Simulation summary

monoclinic ZrO2 in #14, Ge substitutional on Zr paired with a Ge substitutional on Zr, charge +1, spin 1/2, about Ci symmetry, nucleus: Zr with 7 O at 2.02 to 2.72 Å, 2.72 Å from the atom with the most spin, mean of 2 alike | r²SCAN on HSE06 geometries | quadrupole coupling eQVzz/h of ⁹¹Zr -56.2 MHz | net spin on the atom (in its Voronoi cell) -0.002 electrons
baddeleyite-type HfO2, Mg substitutional on Hf paired with a Nb substitutional on Hf, charge 0, spin 1/2, about C1 symmetry, nucleus: Nb with 7 O at 1.84 to 2.31 Å, part of the defect, 4.24 Å from the atom with the most spin | HSE (remark: transition-metal guests' couplings missed their lab check; this charge is never the stable one) | isotropic ⁹³Nb hyperfine coupling a 0.20 MHz | axial ⁹³Nb hyperfine coupling b (A∥ = a + 2b) 0.15 MHz
α-AlF3(01-12) at the hexacoordinated surface site, reaction Al(CF3COO)* + F* + CF3COOH(g) → Al(CF3COO)2* + HF(g) at a top Al atom (originally bonded to 6 F), 1.92 nm² cell | HSE06-D3(BJ)//r²SCAN+rVV10 (remark: not checked against measurements; a state may be metastable) | reaction energy of the ligand's uptake 0.11 eV
aqueous cleavage of the Ge-F bond of Ge(OH)3-F by F⁻, 3 further explicit waters, etchant at 1 mol/L, associative path | DLPNO-CCSD(T)/CBS//B3LYP-D4 plus ωB97M-V/SMD solvation (remark: this method missed its lab check) | Gibbs energy barrier at 25 °C (largest rise from the reactants or any minimum reached first) 30.7 kJ/mol | log10 of the Eyring rate per bond in s⁻¹ (25 °C, 1 mol/L of etchant) 7.4
4H-SiC in #186, As substitutional on Si paired with H at an interstitial site, on the quasi-cubic site of Si, net spin 0 μB at charge +2 and 1 μB at charge +1, in a metastable form at charge +2 | HISS (remark: one charge is never the lowest (negative U); the pair isn't bound at some charges; the carrier changes its orbital on the way; one vibration describes it poorly; from an extrapolated curve; such barriers missed their lab check, and real ones can be far lower) | Marcus capture barrier (electron capture at charge +2) 0.05 eV | Marcus capture barrier (hole capture at charge +1) 0.01 eV
ordered Hf0.5Zr0.5O2 in #7, N substitutional on O paired with a Sc substitutional on Hf, polar orthorhombic phase, Hf and Zr in alternate (001) planes, charge +1, spin 1/2, on the O site with 2 Hf and 1 Zr at a mean 2.11 Å, about C1 symmetry, nucleus: Zr with 6 O at 2.04 to 2.24 Å and 1 N at 2.21 Å, 2.21 Å from the atom with the most spin | HSE (remark: the isotropic part is numerically unsure by about 3 MHz; the isotropic part lacks core polarization) | principal ⁹¹Zr hyperfine value (smallest in size) 7.67 MHz | principal ⁹¹Zr hyperfine value (middle in size) 8.00 MHz | principal ⁹¹Zr hyperfine value (largest in size) 8.35 MHz
InP in #216, perfect 0° (screw) dislocation, Burgers vector 1/2⟨110⟩, line along ⟨110⟩, core structure: glide set, reconstructed with a double period, dipole array with cores 20 Å apart | r²SCAN (remark: not checked against measurements) | core energy (core radius b) 0.361 eV/Å | line energy (core and elastic parts) 0.667 eV/Å | prelogarithmic elastic factor 0.277 eV/Å | excess volume per unit length 1.7 Å³/Å
WSi2 in #139, K diffusion by exchange with a vacancy, on Si's site, paired with a vacancy of Si | optB86b-vdW on r²SCAN geometries (remark: not checked against measurements; may not be converged with the cell's size) | solute-vacancy binding energy (positive if they attract) 1.08 eV
gas-phase dissociation Hf(OMe)4(thf)⁺ → Hf(OMe)4⁺ + THF, thf: tetrahydrofuran | ωB97M-V//ωB97X-D3(BJ) (remark: not checked against measurements) | dissociation energy at 0 K 1.71 eV
Ni2Si in #62, W solute, rich limits set by the pure elements or spontaneous vacancies, ignoring other compounds | PBEsol on r²SCAN geometries (remark: the same calculation in r2SCAN missed its lab check) | equilibrium activation energy of diffusion by Ni vacancies, from its most stable site (Ni-rich) 3.38 eV | equilibrium activation energy of diffusion by Ni vacancies, from its most stable site (Si-rich) 1.96 eV
C replacing O, plus added H, near the interface of an amorphous Al2O3 layer on amorphous InGaZnO4, 6.3 Å into the amorphous InGaZnO4 from interface 2 | r²SCAN (remark: one site in one model; one charge is only metastable; the glass itself may hold the carrier; the passivant doesn't stay bonded at the defect; the defect moves or rebonds away from this site; includes a wider rearrangement of the stack; an unsure charge correction; its depth differs with its charge; the same calculation in HSE06 missed its lab check) | transition level above valence band of amorphous InGaZnO4 (+7/+1) 2.45 eV
amorphous Ga-Zn-O with Ga:Zn = 1:2, Zn atom (bonded to 4 O; 3.53 Å from the defect) at an O vacancy (charge +2; the missing O was bonded to 1 Ga and 3 Zn; nearest metals Ga at 2.1 Å, Zn at 2.4 Å, Zn at 2.4 Å, Zn at 2.6 Å and Zn at 3.3 Å) | r²SCAN (remark: such values missed their lab check; a learned potential made the glass; includes a lasting rearrangement of the glass) | quadrupole coupling C_Q of ⁶⁷Zn 25.1 MHz | field-gradient asymmetry η 0.68
Ge(100)-(2×1), with one SH and one H on each dimer, and every SH on the same side of the row, C atom (in C2H6In; bonded to 3 H and In; one of 2 alike) of the adsorbed product of the step S-H* + InMe3 → S-InMe2* + CH4, coverage 0.78 per nm² | PBEsol ΔSCF on r²SCAN+rVV10 geometries (remark: its lab check passed, but had no case like this; the product may have lower forms) | core-level C 1s binding energy (from the vacuum level of the adsorbate-free surface, calibrated to one measured line) 288.64 eV
adsorbate-free W (110) facet, Se atom (bonded to 4 W of the surface) of reacted H2Se (split into Se (on W) and 2 × H (on W)), coverage 0.88 per nm² | r²SCAN ΔSCF on r²SCAN+rVV10 geometries (remark: not checked against measurements; other products may be lower) | core-level Se 3d5/2 binding-energy shift (relative to Se bonded to 2 H in gaseous H2Se, after adding the adsorbate-free surface's work function) -3.20 eV | initial-state part of the Se 3d5/2 shift (relative to Se bonded to 2 H in gaseous H2Se, after adding the adsorbate-free surface's work function) 0.89 eV | final-state (screening) part of the Se 3d5/2 shift (relative to Se bonded to 2 H in gaseous H2Se, after adding the adsorbate-free surface's work function) -4.09 eV
(101) surface of α-cristobalite SiO2 with 4.9 Q³ silanols/nm², band of the antisymmetric N-C stretch of CH3 bonded to N (mixed with the rock of CH3 bonded to N; the lower in wavenumber of 2 such; one mode per cell) at the reacting site after the step O-H* + SiMe2(NMe2)2 → O-SiMe(NMe2)2* + CH4, 1.6 nm² cell | GGA-PBEsol (remark: the product may have lower forms) | mean length of the stretching bonds 1.465 Å
the gas-phase dissociation BPhCl2 → BPhCl + Cl | r²SCAN-D4//ωB97X-D3(BJ) (remark: not checked against measurements) | bond dissociation energy at 0 K 5.10 eV